Compound	Space group	System	Theory	Surface energy γ [J m⁻²]
ScGaN2	R-3m	(11-20) slab, 9.3 Å slab	LDA	2.47